Simulation summary

Formula	Symmetry	System	Theory	Result
Al1 Ga1 In4 Sb6	C2	cadmium at the indium position (Cd_In) (site 2 of 4), 1 out of 12	DFT (PBEsol)	DOS within ~0.4 eV of EF 0.390 states/eV per atom
RuRhCo	P3m1	Pd substituting for Rh, 1 in 9	hybrid DFT (HSE06)	largest atomic spin magnetic moment 2.240 μB